Compound, Functional, Remark, Result
I-42d CuInS2(110) on F-43m GaP(110), HSE06 hybrid DFT, this method missed its lab check, barrier height for electrons going from GaP to CuInS2 -1.06 eV
film of Fm-3m CaF2(111) on monolayer HfSe2, r2SCAN+rVV10, this method missed its lab check, film-normal component of the film material's bulk static dielectric tensor 7.05; surface-normal component of the film material's bulk electronic dielectric tensor 2.20
"In0.375Al0.625As0.1875P0.8125/Ga0.625Al0.375As interface, (001) orientation, at the in-plane lattice constant of GaAs", HSE06+SOC, -, barrier height for electrons going from In0.375Al0.625As0.1875P0.8125 to Ga0.625Al0.375As 0.185 eV; barrier height for holes going from In0.375Al0.625As0.1875P0.8125 to Ga0.625Al0.375As -0.457 eV; calculated bandgap of In0.375Al0.625As0.1875P0.8125 2.085 eV; calculated bandgap of Ga0.625Al0.375As 1.812 eV
film of P4/mbm RbAlF4(001) on 4H SiC(11-20), r2SCAN+rVV10, -, work of separation 0.20 J m-2; minimum distance across the interface d_min 3.17 Å; interface dipole Δ -0.63 eV